Computed values

H-passivated Si(110) (one H per top Si atom) in which 4.8 H/nm² have been swapped for Cl, removal of one surface atom as SiCl(g), surface unit cell of 1.25 nm² | r2SCAN+rVV10 (remark: not checked against measurements; an upper bound) | lowest removal energy found among the sites, with any ligands supplied by the surface 5.55 eV